Calculated properties

Crystal & Space group & Case & Functional & Remark & Result \\
\hline
gas-phase dissociative ionization e⁻ + GaCp → Ga + Cp⁺ + 2 e⁻ & - & - & B2GP-PLYP-D3(BJ)//ωB97X-D3(BJ) & not checked against measurements & thermochemical reaction threshold ΔE(0 K) 11.92 eV \\
Cu & Fm$\bar{3}$m, No. 225 & substitutional Ti-P pair (both on Cu sites), periodic simulation cell of 108 sites & PBEsol on rescaled r2SCAN geometries & not checked against measurements; only an order of magnitude, with no vibrational entropy & log₁₀ K$_{pair}$ at 100 °C (dilute-limit equilibrium ratio of pair concentration to the product of isolated-solute concentrations, all per host atom) 4.7; log₁₀ K$_{pair}$ at 400 °C (dilute-limit equilibrium ratio of pair concentration to the product of isolated-solute concentrations, all per host atom) 3.1 \\
gas-phase reaction BCl$_3$ + H$_2$O$_2$ → BCl$_2$OOH + HCl & - & - & transition-state theory with Eckart tunneling on ωB97M-V//ωB97X-D3(BJ) & this method missed its lab check on rates & log10 P$_{rxn}$ (per collision, T = 100 °C, high-pressure limit) -11.4; log10 P$_{rxn}$ (per collision, T = 200 °C, high-pressure limit) -10.0; log10 P$_{rxn}$ (per collision, T = 300 °C, high-pressure limit) -9.0; log10 P$_{rxn}$ (per collision, T = 400 °C, high-pressure limit) -8.3 \\
amorphous 2:2:1 indium-gallium-zinc oxide & - & Ga atom (bonded to 4 O at 1.85 to 1.90 Å), pristine, quenched model 3 & LAK on r2SCAN geometries & such values missed their lab check; a learned potential made the glass; the sign means little, as η is near 1 & gallium-71 quadrupolar coupling C_Q 14.0 MHz \\
amorphous indium-gallium oxide (1:1 In:Ga) & - & Ga atom (bonded to 4 O at 1.81 to 1.90 Å), pristine, quenched model 4 & HSE06 on r2SCAN geometries & such values missed their lab check; a learned potential made the glass & gallium-71 quadrupolar coupling C_Q -11.8 MHz \\
e + Pd(PF$_3$) → Pd+ + PF$_3$- + e (ion-pair production, gas phase) & - & - & CCSD(T)//ωB97X-D3(BJ) & not checked against measurements & thermochemical reaction threshold ΔE(0 K) 10.74 eV \\
cleavage of the CF$_3$CHOH–H bond in gas-phase CF$_3$CH$_2$OH & - & parent molecule: 2,2,2-trifluoroethanol & B2GP-PLYP-D3(BJ)//ωB97X-D3(BJ) & not checked against measurements & bond dissociation energy (BDE) at 0 K 3.99 eV \\
Σ3 (112) symmetric tilt grain boundary about the [1$\bar{1}$0] axis in CsCl-type RuAl, with an interstitial H & - & with 2.29 solute atoms per square nanometre & r2SCAN & - & min. H-Ru interatomic distance, d$_{min}$ 1.80 angstrom; min. H-Al interatomic distance, d$_{min}$ 2.03 angstrom; hydrogen solute charge by Bader partitioning -0.45 e; solute-induced expansion normal to the boundary (relative to the clean boundary) 0.04 angstrom \\
Al segregated to the coincidence interface between Mo(001) and TiN(001) & - & 0.79 nm² of interface per solute atom, surface cell ratio 8:9, relative rotation 45°, residual TiN strain -0.7% / -0.7% & r2SCAN & not checked against measurements; an idealized interface, with no sites tried inside the TiN & lowest segregation energy, referenced to a substitutional site in bulk Mo (negative values favour segregation) -1.02 eV \\
antipolar o-HfO$_2$ (Pbca) with 6.25% Mg cation substitution compensated by 3.12% vacancies on the O sublattice & - & fully relaxed, single Hf$_{30}$Mg$_2$O$_{62}$ SQS & r2SCAN & not checked against measurements & relative energy with respect to the ferroelectric Pca2_1 phase -9.4 meV per formula unit \\
a-SiO$_2$ slab with 4.1 surface OH per nm² & - & reaction O-H* + Si2Cl6 → O-Si(SiCl3)Cl2* + HCl, 10 Pa gas pressure, 1.45 nm² cell & transition-state theory on ωB97M-V//r2SCAN+rVV10 & r2SCAN+rVV10 missed its lab check on sticking probabilities; one patch of a glass that a learned potential made; the saddle may be that of another motion; the slab has a lower form & common logarithm of the net per-site reaction rate in s⁻¹ at 150 °C, competition from other reactions ignored -2.7; common logarithm of the net per-site reaction rate in s⁻¹ at 250 °C, competition from other reactions ignored -2.5; common logarithm of the net per-site reaction rate in s⁻¹ at 350 °C, competition from other reactions ignored -2.4; common logarithm of the net per-site reaction rate in s⁻¹ at 450 °C, competition from other reactions ignored -2.2 \\
Si DB with Si_2O backbonding near the interface of HfO$_2$/SiO$_2$/Si(001) & - & 0.5 Å into the Si from interface 4, the lower (001) face of Si against SiO2, total charge 0, reaction: Si-F → bare Si + F in a nearby bond & r2SCAN + transition-state theory with a kT/h prefactor & one path at one site in one model; the bonds that change differ from those named; not checked against measurements & log10 of the forward rate per second (at 125 °C) -21.0; log10 of the forward rate per second (at 400 °C) -6.9; log10 of the reverse rate per second (at 125 °C) 3.3; log10 of the reverse rate per second (at 400 °C) 7.5 \\
adsorbed NH$_3$ on Mo(110) with preadsorbed Br at 6.2 atoms/nm² & - & in-plane cell area 1.12 nm² & rev-vdW-DF2 & - & adsorbate net charge from Bader charge analysis 0.07 e; adsorption-induced work function change -0.30 eV; maximum harmonic vibrational wavenumber of the adsorbate 3416 cm⁻¹ \\
zincblende CdS & F$\bar{4}$3m, No. 216 & Ni$_{\mathrm{Cd}}$ center, at the chemical-potential limit giving the lowest formation energy, Δμ(Ni) = -0.14 eV, Δμ(Cd) = -0.75 eV (elemental references) & r2SCAN with HSE06 band edges & not checked against measurements & formation energy at the VBM for charge state +1 0.17 eV; formation energy at the VBM for charge state 0 0.65 eV; formation energy at the VBM for charge state -1 2.85 eV; midgap formation energy 0.65 eV \\
amorphous Si$_3$N$_4$ with 4.3×10¹⁴ cm⁻² NH$_2$ and 4.3×10¹⁴ cm⁻² NH & - & reaction N-H* + Ru(dmpd)2 → N-Ru(dmpd)* + Hdmpd (Ru(dmpd)2 = bis(2,4-dimethylpentadienyl)ruthenium) at a full inhibitor layer of acetylacetone (enol) (bound by Hacac + NH2* → C5H7O2* + NH3; 3.4 per nm²), less one molecule per cell,, A = 1.16 nm² per cell & ωB97M-V//r2SCAN+rVV10 & not checked against measurements; a higher saddle may lie on the way; its edge-sharing tetrahedra may be unusually reactive; one patch of a glass that a learned potential made; the slab has a lower form & apparent activation energy relative to the separated reactants 1.86 eV; activation energy from the adsorbed state 2.83 eV; transition-state destabilization by the inhibitor (positive if raised), inhibited minus uninhibited surface at their respective best sites 1.28 eV \\
C-type O$_3$Y$_2$ & - & La$_{\mathrm{Y}}$ center, 8a site, 6-fold coordinated by O, average neighbour distance 2.28 Å, with elemental reservoirs & rev-vdW-DF2 with HSE06 band edges & not checked against measurements & midgap formation energy 0.75 eV; defect charge state q (E$_F$ at midgap) 0.00 e \\